Simulation summary

| Formula | Space group | Method | Orbital moment of the most magnetic atom in r2SCAN [μB] |
|---|---|---|---|
| rubidium iron tetrafluoride (RbFeF4) | P-6m2 | r2SCAN with spin-orbit coupling in second variation | 0.010 |
| NiFe2WN4 (nickel iron tungsten nitride) | I-42m | r2SCAN with spin-orbit coupling in second variation | 0.028 |
| Rb2TcBr6 (rubidium technetium bromide) | Fm-3m | r2SCAN with spin-orbit coupling in second variation | 0.011 |
| WCo7P2 | I4/mmm | r2SCAN with spin-orbit coupling in second variation | 0.067 |
| FeBrF2 | P4/nmm | r2SCAN with spin-orbit coupling in second variation | 0.045 |
| K2MnCl6 | Fm-3m | r2SCAN with spin-orbit coupling in second variation | 0.000 |
| Ba5Mn2Te2F10 | R-3m | r2SCAN with spin-orbit coupling in second variation | 0.033 |
| fct CoPt | - | r2SCAN with spin-orbit coupling in second variation | 0.101 |
| Fe-Ir-Al compound Fe2Ir2Al | I4/mmm | r2SCAN with spin-orbit coupling in second variation | 0.060 |
| VCoAsTe | P3m1 | r2SCAN with spin-orbit coupling in second variation | -0.049 |
| VIrSi (vanadium iridium silicide) | Pnma | r2SCAN with spin-orbit coupling in second variation | 0.030 |
| FeOsCl8 (iron osmium chloride) | C2/c | r2SCAN with spin-orbit coupling in second variation | 0.024 |
| ferric bromide (FeBr3) | R-3 | r2SCAN with spin-orbit coupling in second variation | 0.058 |
| LaCrIrO6 (lanthanum chromium iridium oxide) | P312 | r2SCAN with spin-orbit coupling in second variation | -0.085 |
| CaMnZnSb2 (calcium manganese zinc antimonide) | P-3m1 | r2SCAN with spin-orbit coupling in second variation | 0.024 |
| CrThOsO6 (chromium thorium osmium oxide) | P312 | r2SCAN with spin-orbit coupling in second variation | -0.032 |
| rubidium trichloromanganate (RbMnCl3) | P63/mmc | r2SCAN with spin-orbit coupling in second variation | 0.001 |
| Ca3FeIrO6 | R-3c | r2SCAN with spin-orbit coupling in second variation | 0.009 |
| Ir-Mn-Al compound Ir2MnAl | Cmcm | r2SCAN with spin-orbit coupling in second variation | 0.063 |
| KLiMnSe2 (potassium lithium manganese selenide) | I-4m2 | r2SCAN with spin-orbit coupling in second variation | 0.013 |
| Rb2MnICl3 | I4mm | r2SCAN with spin-orbit coupling in second variation | 0.004 |
| LaCo2As2 | I4/mmm | r2SCAN with spin-orbit coupling in second variation | 0.045 |
| B2 HfCo | Pm-3m | r2SCAN with spin-orbit coupling in second variation | 0.067 |
| FeIBrF | P-4m2 | r2SCAN with spin-orbit coupling in second variation | 0.061 |